{"formula": "amorphous In-Zn-O with In:Zn = 2:1", "case": "In atom (bonded to 6 O at 2.12 to 2.41 Å), non-defective cell, melt-quench realization 8", "xc": "r2SCAN meta-GGA", "remark": "such values missed their lab check, which had only other elements; a learned potential made the glass; the sign means little, as η is near 1", "quadrupole coupling C_Q of ¹¹⁵In [MHz]": -138, "field-gradient asymmetry η": 0.99}
{"formula": "amorphous AlF3", "case": "reaction Al(CO)* + 3 F* → Al vacancy + AlF3(CO)(g) at a top Al atom (originally bonded to 5 F), 1.39 nm² cell", "xc": "RPBE//r2SCAN+rVV10", "remark": "not checked against measurements; a state may be metastable; one site of one small amorphous model", "desorption energy of the etch product [eV]": 1.89}